First-principles data

A Zn atom (neighbours O at 1.86 and 1.99 Å; H at 1.63 and 1.87 Å; nearest metal Zn at 2.84 Å; 1.63 Å from the defect) at an O vacancy holding two H (charge 0; as two H on metals; the missing O was bonded to 2 Ga and 1 Zn; nearest metals Zn at 1.7 Å, Ga at 2.0 Å, Ga at 2.7 Å, Zn at 2.8 Å and Zn at 3.5 Å) in low-density a-InGaZnO$_4$ model with ρ = 5.24 g·cm⁻³ was studied in HSE06 on r²SCAN geometries (remark: such values missed their lab check; a learned potential made the glass; includes a lasting rearrangement of the glass), where its ⁶⁷Zn quadrupole coupling constant (C_Q) equals 35.0 MHz and its quadrupolar asymmetry equals 0.63.
The etch step (*O)3Si(OH) + HCl(g) → (*O)3SiCl + H2O(g) (HCl replacing OH) on amorphous SiO$_2$ with an OH coverage of 4.1 nm⁻² (site with one Si atom initially bonded to four O atoms (1.59, 1.61, 1.64, 1.65 Å), 1.45 nm² surface cell) was studied in RPBE//r²SCAN+rVV10 (remark: r2SCAN+rVV10 missed its lab check on barriers; a lower path may exist; one patch of a glass that a learned potential made; one site of one small amorphous model; the surface is metastable, as it has a lower form), where its activation energy from the adsorbed state equals 1.57 eV, its energy of the transition state relative to the isolated reactants equals 1.40 eV and its barrier for the reverse step, starting from the adsorbed products equals 0.97 eV.